## tetragonal SnRuBa2O6 [P4/mmm]
SevenNet-l3i5 (machine-learned potential) results
shear modulus (Hill average): 80.98 GPa
Young's modulus (Hill average): 206.2 GPa
elastic constant C11: 271.2 GPa
elastic constant C12: 96.15 GPa
elastic constant C13: 92.54 GPa
elastic constant C33: 260.9 GPa

## hexagonal AlCuGd [P63/mmc]
PET-OMat-S (machine-learned potential) results
shear modulus (Hill average): 31.73 GPa
Young's modulus (Hill average): 82.41 GPa
Poisson's ratio (Hill average): 0.299
longitudinal speed of sound in a polycrystal: 4.047 km/s
transverse speed of sound in a polycrystal: 2.168 km/s
elastic Debye temperature: 264.2 K

## orthorhombic WSnO5 [Pmn21]
MACE-MPA-0 (machine-learned potential) results
shear modulus (Hill average): 59.68 GPa
Young's modulus (Hill average): 158.8 GPa
Poisson's ratio (Hill average): 0.330
longitudinal speed of sound in a polycrystal: 6.137 km/s
transverse speed of sound in a polycrystal: 3.090 km/s
elastic Debye temperature: 422.9 K

## chalcopyrite MgSiAs2 [I-42d]
SevenNet-l3i5 (machine-learned potential) results
shear modulus (Hill average): 20.24 GPa
Young's modulus (Hill average): 54.40 GPa
elastic constant C11: 84.54 GPa
elastic constant C12: 51.88 GPa
elastic constant C13: 49.34 GPa
elastic constant C33: 62.03 GPa

## monoclinic V2BiAgO7 [C2]
PET-OMAD-S (machine-learned potential) results
shear modulus (Hill average): 21.12 GPa
Young's modulus (Hill average): 56.15 GPa

## rhombohedral ordered Mg0.5Zn0.5S0.5Se0.5 [R3m]
PET-OMAD-S (machine-learned potential) results
shear modulus (Hill average): 32.03 GPa
Young's modulus (Hill average): 84.10 GPa
elastic constant C11: 120.0 GPa
elastic constant C12: 59.51 GPa
elastic constant C13: 45.69 GPa
elastic constant C33: 132.9 GPa

## cubic Ca3PI3 [Pm-3m]
PET-MAD-S 1.6 (machine-learned potential) results
shear modulus (Hill average): 22.05 GPa
Young's modulus (Hill average): 54.09 GPa
elastic constant C11: 77.56 GPa
elastic constant C12: 10.65 GPa
elastic constant C44: 16.58 GPa
Poisson's ratio (Hill average): 0.227

## monoclinic ordered Ga3.5Al0.5N3Sb [Pm]
MACE-MPA-0 (machine-learned potential) results
shear modulus (Hill average): 35.91 GPa
Young's modulus (Hill average): 91.83 GPa